- SrTaAsO6 (space group P312): MACE-MPA-0 (machine-learned potential) isotropic shear modulus μ (Hill approximation) 45.09 GPa, VRH Young's modulus 116.6 GPa, elastic stiffness c11 223.8 GPa, elastic stiffness c12 104.6 GPa, elastic stiffness c13 41.06 GPa, elastic stiffness c33 108.0 GPa
- TaLaSr2O6 (space group R-3): MACE-MPA-0 (machine-learned potential) isotropic shear modulus μ (Hill approximation) 51.82 GPa, VRH Young's modulus 135.7 GPa, elastic stiffness c11 211.3 GPa, elastic stiffness c12 98.99 GPa, elastic stiffness c13 67.04 GPa, elastic stiffness c33 185.3 GPa
- CuCr5 (space group P4/mmm): SevenNet-l3i5 (machine-learned potential) isotropic shear modulus μ (Hill approximation) 55.12 GPa, VRH Young's modulus 151.0 GPa, elastic stiffness c11 222.5 GPa, elastic stiffness c12 168.2 GPa, elastic stiffness c13 170.5 GPa, elastic stiffness c33 299.9 GPa
- Ag3Au2 (space group R-3m): EAM (force field) isotropic shear modulus μ (Hill approximation) 33.08 GPa, VRH Young's modulus 91.03 GPa, elastic stiffness c11 187.1 GPa, elastic stiffness c12 106.0 GPa, elastic stiffness c13 84.94 GPa, elastic stiffness c33 177.2 GPa
- LaNiBi (space group P63/mmc): PET-OMat-S (machine-learned potential) isotropic shear modulus μ (Hill approximation) 24.23 GPa, VRH Young's modulus 65.24 GPa, elastic stiffness c11 113.6 GPa, elastic stiffness c12 85.12 GPa, elastic stiffness c13 43.95 GPa, elastic stiffness c33 86.65 GPa
- HgAg2SbTe4 (space group I-42m): MACE-MPA-0 (machine-learned potential) isotropic shear modulus μ (Hill approximation) 5.52 GPa, VRH Young's modulus 15.71 GPa, elastic stiffness c11 38.43 GPa, elastic stiffness c12 32.43 GPa, elastic stiffness c13 31.47 GPa, elastic stiffness c33 40.36 GPa
- NbTiZr2Si4 (space group Pm): MACE-MPA-0 (machine-learned potential) isotropic shear modulus μ (Hill approximation) 99.01 GPa, VRH Young's modulus 246.4 GPa, VRH Poisson's ratio 0.244, longitudinal wave velocity of the polycrystalline aggregate 7.291 km/s, transverse acoustic velocity vT in polycrystalline form 4.242 km/s, Debye temperature ΘD from the average sound velocity 551.1 K
- full-Heusler TiFe2Ge (space group Fm-3m): PET-OMat-S (machine-learned potential) isotropic shear modulus μ (Hill approximation) 126.0 GPa, VRH Young's modulus 314.1 GPa, elastic stiffness c11 377.5 GPa, elastic stiffness c12 120.5 GPa, elastic stiffness c44 124.4 GPa, VRH Poisson's ratio 0.246
- MnFe3Ge4 (space group R3): PET-OMat-S (machine-learned potential) isotropic shear modulus μ (Hill approximation) 76.64 GPa, VRH Young's modulus 190.6 GPa, elastic stiffness c11 232.6 GPa, elastic stiffness c12 78.49 GPa, elastic stiffness c13 64.02 GPa, elastic stiffness c33 236.2 GPa
- InPt6Cr (space group P4/mmm): MACE-MPA-0 (machine-learned potential) isotropic shear modulus μ (Hill approximation) 71.85 GPa, VRH Young's modulus 193.6 GPa, elastic stiffness c11 285.7 GPa, elastic stiffness c12 170.7 GPa, elastic stiffness c13 176.6 GPa, elastic stiffness c33 281.1 GPa
- Mn5Cu (space group Cmmm): MACE-MPA-0 (machine-learned potential) isotropic shear modulus μ (Hill approximation) 57.30 GPa, VRH Young's modulus 145.4 GPa, VRH Poisson's ratio 0.269, longitudinal wave velocity of the polycrystalline aggregate 4.800 km/s, transverse acoustic velocity vT in polycrystalline form 2.700 km/s, Debye temperature ΘD from the average sound velocity 391.7 K
- BiCuCa (space group Pnma): SOGGA isotropic shear modulus μ (Hill approximation) 32.54 GPa, VRH Young's modulus 82.02 GPa, energy relative to the P63/mmc phase -8.88 meV atom⁻¹, VRH Poisson's ratio 0.260, longitudinal wave velocity of the polycrystalline aggregate 3.638 km/s, transverse acoustic velocity vT in polycrystalline form 2.071 km/s
- Bi2Mg4O (space group I4/mmm): MACE-MPA-0 (machine-learned potential) isotropic shear modulus μ (Hill approximation) 27.14 GPa, VRH Young's modulus 66.96 GPa, elastic stiffness c11 76.78 GPa, elastic stiffness c12 21.49 GPa, elastic stiffness c13 24.57 GPa, elastic stiffness c33 82.68 GPa
- HfTi2S2Se4 (space group P3m1), on the lattice of HfZr2S2Se4: r2SCAN+D3(BJ) (remark: doubtful: a control may not isolate what it is meant to, or may not be quite as described) isotropic shear modulus μ (Hill approximation) 19.65 GPa, VRH Young's modulus 45.08 GPa, elastic stiffness c11 99.50 GPa, elastic stiffness c12 13.81 GPa, elastic stiffness c13 1.60 GPa, elastic stiffness c44 8.61 GPa
- SrSi4O9 (space group C2): MACE-MPA-0 (machine-learned potential) isotropic shear modulus μ (Hill approximation) 80.66 GPa, VRH Young's modulus 204.3 GPa, VRH Poisson's ratio 0.266, longitudinal wave velocity of the polycrystalline aggregate 8.372 km/s, transverse acoustic velocity vT in polycrystalline form 4.725 km/s, Debye temperature ΘD from the average sound velocity 697.5 K
- Hg4Ca2Ba (space group Immm): SevenNet-l3i5 (machine-learned potential) isotropic shear modulus μ (Hill approximation) 10.90 GPa, VRH Young's modulus 29.01 GPa, VRH Poisson's ratio 0.331, longitudinal wave velocity of the polycrystalline aggregate 2.385 km/s, transverse acoustic velocity vT in polycrystalline form 1.198 km/s, Debye temperature ΘD from the average sound velocity 126.2 K
- Ba2NbIrO6 (space group Fm-3m): r²SCAN isotropic shear modulus μ (Hill approximation) 91.54 GPa, VRH Young's modulus 236.0 GPa, elastic stiffness c11 349.1 GPa, elastic stiffness c12 105.2 GPa, elastic stiffness c44 75.44 GPa
- ZnPdSc2 (space group Fm-3m): PET-MAD-S 1.6 (machine-learned potential) isotropic shear modulus μ (Hill approximation) 38.98 GPa, VRH Young's modulus 102.1 GPa, elastic stiffness c11 126.8 GPa, elastic stiffness c12 70.75 GPa, elastic stiffness c44 48.61 GPa, VRH Poisson's ratio 0.310
- Pb2STe (space group R-3m): r²SCAN isotropic shear modulus μ (Hill approximation) 28.12 GPa, VRH Young's modulus 70.84 GPa, energy relative to the P4/mmm phase -66.40 meV atom⁻¹, VRH Poisson's ratio 0.260, longitudinal wave velocity of the polycrystalline aggregate 3.330 km/s
- RePt2SSe5 (space group P3m1): r2SCAN+rVV10 (remark: doubtful) isotropic shear modulus μ (Hill approximation) 29.80 GPa, VRH Young's modulus 72.68 GPa, elastic stiffness c11 153.4 GPa, elastic stiffness c12 43.97 GPa, elastic stiffness c13 22.82 GPa, elastic stiffness c33 29.64 GPa
- Ti2BiAs (space group R-3m), on the lattice of Zr2BiAs: PET-MAD-S 1.6 (machine-learned potential) isotropic shear modulus μ (Hill approximation) 20.19 GPa, VRH Young's modulus 53.48 GPa, elastic stiffness c11 83.79 GPa, elastic stiffness c12 36.04 GPa, elastic stiffness c13 32.39 GPa, elastic stiffness c33 87.75 GPa
- BiPtBaO6 (space group P-31m): SevenNet-l3i5 (machine-learned potential) isotropic shear modulus μ (Hill approximation) 31.18 GPa, VRH Young's modulus 82.51 GPa, highest phonon frequency at q = 0 for the cell used in the calculation 589.5 cm^-1, energy difference ΔE with respect to the P312 ordered configuration 36.24 meV atom⁻¹, VRH Poisson's ratio 0.323, longitudinal wave velocity of the polycrystalline aggregate 4.140 km/s
- InPt2La2 (space group P4/mbm): GGA-PBEsol isotropic shear modulus μ (Hill approximation) 33.24 GPa, VRH Young's modulus 89.14 GPa, elastic stiffness c11 122.8 GPa, elastic stiffness c12 75.28 GPa, elastic stiffness c13 78.52 GPa, elastic stiffness c33 130.1 GPa
- Al5Rh2Mo (space group Cm): PET-OMAD-S (machine-learned potential) isotropic shear modulus μ (Hill approximation) 62.98 GPa, VRH Young's modulus 166.2 GPa, VRH Poisson's ratio 0.320, longitudinal wave velocity of the polycrystalline aggregate 6.136 km/s, transverse acoustic velocity vT in polycrystalline form 3.159 km/s, Debye temperature ΘD from the average sound velocity 433.3 K
- TaZr3SnO10 (space group R3m): MACE-MPA-0 (machine-learned potential) isotropic shear modulus μ (Hill approximation) 74.52 GPa, VRH Young's modulus 196.8 GPa, elastic stiffness c11 293.2 GPa, elastic stiffness c12 109.0 GPa, elastic stiffness c13 150.8 GPa, elastic stiffness c33 240.3 GPa
- Lu4GeAsSe2 (space group P2/m): PET-OMat-S (machine-learned potential) isotropic shear modulus μ (Hill approximation) 47.91 GPa, VRH Young's modulus 118.7 GPa, VRH Poisson's ratio 0.239, longitudinal wave velocity of the polycrystalline aggregate 3.939 km/s, transverse acoustic velocity vT in polycrystalline form 2.307 km/s, Debye temperature ΘD from the average sound velocity 267.1 K
- NiSr3O4 (space group Pm-3m): GGA-PBEsol (remark: not the ground state) isotropic shear modulus μ (Hill approximation) 54.49 GPa, VRH Young's modulus 138.8 GPa, elastic stiffness c11 189.1 GPa, elastic stiffness c12 58.33 GPa, elastic stiffness c44 48.23 GPa, largest on-site spin moment 1.518 Bohr magnetons
- K5AuAs2 (space group R-3m): MACE-MPA-0 (machine-learned potential) isotropic shear modulus μ (Hill approximation) 6.95 GPa, VRH Young's modulus 18.46 GPa, elastic stiffness c11 31.20 GPa, elastic stiffness c12 15.94 GPa, elastic stiffness c13 6.10 GPa, elastic stiffness c33 41.66 GPa
- TaFeSr2O6 (space group Fm-3m): SevenNet-l3i5 (machine-learned potential) isotropic shear modulus μ (Hill approximation) 82.75 GPa, VRH Young's modulus 210.7 GPa, elastic stiffness c11 265.4 GPa, elastic stiffness c12 99.69 GPa, elastic stiffness c44 82.70 GPa, VRH Poisson's ratio 0.273
- Ca6SO2Cl6 (space group P-31m): SevenNet-l3i5+D3(BJ) (machine-learned potential) isotropic shear modulus μ (Hill approximation) 14.66 GPa, VRH Young's modulus 38.11 GPa, elastic stiffness c11 69.86 GPa, elastic stiffness c12 30.24 GPa, elastic stiffness c13 15.39 GPa, elastic stiffness c33 40.45 GPa
- HgLi2SiS2Se2 (space group Fmm2): PET-OMat-S+D3(BJ) (machine-learned potential) isotropic shear modulus μ (Hill approximation) 16.77 GPa, VRH Young's modulus 44.39 GPa, VRH Poisson's ratio 0.323, longitudinal wave velocity of the polycrystalline aggregate 3.794 km/s, transverse acoustic velocity vT in polycrystalline form 1.939 km/s, Debye temperature ΘD from the average sound velocity 232.2 K
- Mo2Cr2NbTa (space group Imm2): PET-OMat-S (machine-learned potential) isotropic shear modulus μ (Hill approximation) 57.22 GPa, VRH Young's modulus 158.0 GPa, VRH Poisson's ratio 0.381, longitudinal wave velocity of the polycrystalline aggregate 5.420 km/s, transverse acoustic velocity vT in polycrystalline form 2.379 km/s, Debye temperature ΘD from the average sound velocity 320.1 K